Compound	Symmetry	Functional	Result
SrTiCu	I4/mmm	DFT-r2SCAN	crystallographic density D_x 4.05 g/cm^3; formation energy with respect to competing phases 80 meV per atom; crystal binding energy relative to isolated atoms 3.47 eV atom⁻¹; DOS at the Fermi level 0.80 per eV per atom
H₃IrSc	P3̄m1	DFT-r2SCAN	crystallographic density D_x 8.03 g/cm^3; formation energy with respect to competing phases 152 meV per atom; crystal binding energy relative to isolated atoms 4.13 eV atom⁻¹